Computed values

formula; space group; system; functional; remark; result
amorphous phase of In-Ga-Zn-O with 2:1:3 cation stoichiometry; -; "O atom (bonded to 4 Zn; 3.47 Å from the defect) at an O vacancy (charge +2; the missing O was bonded to 2 In and 1 Zn; nearest metals Zn at 2.3 Å, In at 2.3 Å, In at 2.8 Å, In at 3.1 Å and In at 3.2 Å)"; r2SCAN; "such values missed their lab check; a learned potential made the glass"; "quadrupole coupling C_Q of ¹⁷O -2.17 MHz; field-gradient asymmetry η 0.70"
tetragonal rutile O₂Sn; -; Cr incorporated on the Sn sublattice, most stable configuration of each charge state; HSE06; "the spin is unsure; the supercell may bias an open shell's anisotropy; not checked against measurements"; "slope of the formation energy with tensile biaxial strain in the (001) plane (charge +1, Fermi level at the valence band top) 132 meV/%; slope of the formation energy with tensile strain under uniaxial stress along [100] (charge +1, Fermi level at the valence band top) 27 meV/%"
association of [Hf(HPO₄)(H₂O)₆]²⁺ and H₃PO₄ yielding [Hf(H₂PO₄)₂(H₂O)₆]²⁺ in aqueous medium; -; ligand, in any protonation state: phosphate; r2SCAN-D4/SMD//B3LYP-D4 with 12 explicit outer waters; not checked against measurements, and ωB97M-V/SMD's mean absolute error on binding constants is 2.5 log units; log10 of the equilibrium constant at 25 °C -1.1
C-type O₃Y₂; -; Zn incorporated on the Y sublattice, charge +2, spin 3/2, on the Y site with 6 O at a mean 2.28 Å, about C3 symmetry, nucleus: Y with 6 O at 2.20 to 2.39 Å, 2.39 Å from the atom with the most spin, mean of 3 alike; DD-PBE0 on HSE06 geometries; "a lower, rearranged state exists; the ground state is unsure"; net spin on the atom (in its Voronoi cell) -0.005 electrons
2 H added to a Si vacancy near the interface of a-SiO₂ deposited on a-InGaZnO₄; -; 1.8 Å into the a-SiO₂ from interface 1; HISS; "one site in one model; includes a wider rearrangement of the stack; not checked against measurements"; passivation reaction energy (negative if exothermic) exchanging atoms with H2 molecules (Fermi level at mid-gap of amorphous InGaZnO4) -4.94 eV
short-circuited CoSi₂/o-Hf₀.₅Zr₀.₅O₂/CoSi₂ heterostructure (polar Pca2_1 phase, Si-terminated electrodes, all layers (001)-oriented); -; 8 cation planes thick, ordered alloy, fluorite-type CoSi2 strained to fit the film, abrupt single-domain model, polarization counted from cubic fluorite, with 1/2 N added for each outermost cation at its top interface, polarized away from the top interface; r2SCAN+rVV10; "not checked against measurements; the electrode is strained by up to 5.1%"; "out-of-plane zero-field polarization of the structure in the film's middle (counted from cubic fluorite) 58.2 μC/cm²; electric displacement field in the film's middle 59.1 μC/cm²; out-of-plane strain in the film's middle (relative to the bulk at the same in-plane lattice) -0.1 %"
m-phase ZrO₂ (P21/c) containing gallium at 9.38% and vanadium at 9.38% of all cations; -; fully relaxed Zr₂₆Ga₃V₃O₆₄ supercell, one special quasi-random structure; r2SCAN; not checked against measurements; mean optical permittivity 5.02
SiMe3(NHSiMe3) adsorbed on bare GaAs(110); -; molecular adsorption, coverage 0.74 nm⁻²; r2SCAN+rVV10; -; "deformation energy of the surface 0.45 eV; deformation energy of the adsorbate 0.68 eV; interaction energy of the deformed adsorbate and surface -2.00 eV; nonlocal dispersion term of the adsorption energy -0.66 eV"
am-HfO₂ with a surface OH concentration of 6.7 per nm²; -; "C atom (in C4H10O3P; bonded to 2 H, C and P) of reacted BuPO3H2 (split into C4H10O3P (on Hf) and H (on O)), surface coverage 0.42 nm⁻²"; PBEsol ΔSCF on r2SCAN+rVV10 geometries; "not checked against measurements; one small patch, and a learned potential made the glass; other products may be lower"; core-level C 1s binding-energy shift (relative to C bonded to 2 H, C and P in gaseous BuPO3H2) -1.42 eV
amorphous Si₃N₄ with NH₂ and NH surface densities of 4.3 and 4.3 nm⁻²; -; "etch step (*N)2Si(OH)2 + H2O(g) → (*N)Si(OH)3 + *NH (H2O breaking the Si-N back bond, with a neighbouring group of the surface as the proton's relay; once the site has reacted with 1 H2O), cleavage of the 1.74 Å bond of the Si initially coordinated by O at 1.65 and 1.66 Å and N at 1.74 and 1.74 Å, cell area 1.16 nm²"; HSE06-D3(BJ)//r2SCAN+rVV10; "its edge-sharing tetrahedra may be unusually reactive; one patch of a glass that a learned potential made; one site of one small amorphous model; the surface is metastable, as it has a lower form"; calculated gap of the thin slab with its surface states (with the products adsorbed) 4.45 eV
fluorinated anatase TiO2(101), with 5.2 terminal F and 5.2 bridging F per nm²; -; etch step *TiF2 + *O + HF(g) + H2O(g) → *TiF2-F + *O-H + H2O(g), where F is shared with Ti (HF splitting its H-F bond over TiF2 and O, with H2O as the proton's relay), 1.16 nm² surface cell; rev-vdW-DF2//r2SCAN+rVV10; "not checked against measurements; the product is barely a minimum"; "reaction energy (from the separated reactants to the adsorbed products, before desorption) -0.04 eV; desorption energy of the gaseous product 0.67 eV"
BN; F-43m; Cu on B's site, charge 0, spin 1, about C2v symmetry, nucleus: B with 4 N at 1.53 to 1.57 Å, 2.65 Å from the atom with the most spin, mean of 4 alike; r2SCAN on HSE06 geometries; -; "quadrupole coupling eQVzz/h of ¹¹B -0.24 MHz; net spin on the atom (in its Voronoi cell) -0.004 electrons"
alpha-Al₂O₃; -; Zn incorporated on the Al sublattice next to Y incorporated on the Al sublattice, charge 0, spin 1/2, about C1 symmetry, nucleus: O with 2 Al at 1.83 to 1.90 Å, 1 Zn at 2.05 Å and 1 Y at 2.10 Å, 2.3 Å from the atom with the most spin; DD-PBE0 on HSE06 geometries; -; "isotropic ¹⁷O hyperfine coupling a -44.7 MHz; axial ¹⁷O hyperfine coupling b (A∥ = a + 2b) -27.9 MHz; quadrupole coupling eQVzz/h of ¹⁷O 3.36 MHz; net spin on the atom (in its Voronoi cell) 0.161 electrons"
amorphous phase of In-Ga-Zn-O with 4:1:1 cation stoichiometry; -; O atom (neighbours Ga at 1.85 Å (which has 4 O), Zn at 1.92 Å (5 O), In at 2.17 Å (6 O)), pristine, quenched model 6, 1 eV broadening, energies calibrated against the measured ZnO peak; r2SCAN with a full core hole; "not checked against measurements; a learned potential made the glass"; "peak cross-section of the O K-edge absorption (1st of 3 peaks) 1.23 Mb; peak cross-section of the O K-edge absorption (2nd of 3 peaks) 0.78 Mb; peak cross-section of the O K-edge absorption (3rd of 3 peaks) 0.39 Mb"
4H-CSi; P6₃mc, #186; O interstitial next to a native C interstitial, 4H, q = -2, C1 defect symmetry; RPBE at r2SCAN's lattice; -; bond length C-O (at the defect) 1.432 Å
reaction Ru(EtCp)(dmpd)* → Ru(dmpd)* + (EtCp)* on Ru(10-15) precovered with 1.2 (EtCp) per nm²; -; 1.69 nm² cell, dmpd: 2,4-dimethylpentadienyl; RPBE//rev-vdW-DF2; "the barrier may be far too high, as the path may not begin at the reactant's lowest pose; the saddle is mainly another motion than the bond's breaking; the clean surface's value is doubtful; it binds differently on the clean surface"; energy of the transition state less that on the clean surface, both relative to the gas 2.31 eV
amorphous phase of In-Ga-Zn-O with 1:4:1 cation stoichiometry; -; "O atom (bonded to 1 In and 2 Ga; 2.96 Å from the defect) at an O vacancy holding two H (charge +2; as one H on metal and a hydroxyl; the missing O was bonded to 3 Ga; nearest metals Ga at 1.5 Å, Zn at 2.9 Å, Ga at 3.0 Å, Ga at 3.0 Å and Ga at 3.0 Å)"; LAK on r2SCAN geometries; "such values missed their lab check; a learned potential made the glass; includes a lasting rearrangement of the glass"; quadrupole coupling C_Q of ¹⁷O 3.16 MHz
diamond-cubic Ge; Fd3̄m, #227; substitutional N impurity next to a substitutional C impurity, total magnetization (μB): 1 for q = 0, 0 for q = -1; DD-r2SCAN; -; "mass-weighted displacement ΔQ between the charge states (0/-1) 1.52 amu^½ Å; largest displacement of an atom between the charge states (0/-1) 0.12 Å"
N₂ dissociation (N₂* → 2 N*) on Ir(211) with 9.1 preadsorbed NH per nm²; -; surface cell area 1.09 nm²; optB88-vdW//rev-vdW-DF2; "not checked against measurements; the layer rearranges into a higher form than its reference, and a lower one may exist"; reaction energy (each species adsorbed separately) 1.68 eV
amorphous Ta48Al12N40; -; melt-quenched; PBEsol; a learned potential made the glass; density of states at the Fermi level 0.37 states/(eV atom)
non-crystalline InGaZnO₄ formed by cooling at 3 kelvin per picosecond; -; "O atom (neighbours Ga at 1.83 Å (which has 4 O), Ga at 1.84 Å (4 O), In at 2.33 Å (4 O); 3.62 Å from the defect) at an O vacancy (charge 0; the missing O was bonded to 1 In, 1 Ga and 1 Zn; nearest metals Zn at 1.5 Å, In at 1.6 Å, Ga at 2.6 Å, Ga at 3.3 Å and In at 3.7 Å)"; r2SCAN ΔSCF; "not checked against measurements; a learned potential made the glass"; core-level O 1s binding-energy shift (relative to its element's mean in the defect-free film) 0.16 eV
Ce-doped t-HfO₂ (P42/nmc, 12.5% Ce on cation sites); -; epitaxial constraint: polar phase (001), biaxial strain +2%, orientation of lowest energy for this phase, 1 SQS, Hf₂₈Ce₄O₆₄; HSE06 on r2SCAN+rVV10 geometries; "the same calculation in r2SCAN+rVV10 missed its lab check; the tetragonal cell is distorted, and is tetragonal only on average"; energy relative to the polar Pca21 film -15.6 meV per formula unit
Si(100)-(2×1) with one OH and one H on each dimer, all OH on the same side of the dimer row; -; recoil ejection of H from the surface, H atom 0.64 Å below the topmost atom, with 1 H-Si bond to the surface, 3.692 eV recoil along the outward surface normal, 1.18 nm² cell, 0 K, single trajectory; r2SCAN molecular dynamics; -; "gain in potential energy (at 2.14 fs) 1.08 eV; gain in potential energy (at 4.92 fs) 2.43 eV; gain in potential energy (at 9.04 fs) 3.07 eV; gain in potential energy (at 14.85 fs) 3.34 eV"
interstitial Ag near the interface of amorphous Al2O3 on amorphous InGa3Zn2O8; -; 1.5 Å into the amorphous InGa3Zn2O8 from interface 2, bonded to 4 O at charge +3, bonded to 3 O + 1 Zn at charge +1, Fermi level at the VBM of amorphous InGa3Zn2O8, against fcc Ag; HISS; "one site in one model; includes a wider rearrangement of the stack; a hybrid's energy for a metal is a doubtful reference; not checked against measurements"; formation energy (charge +1) -2.05 eV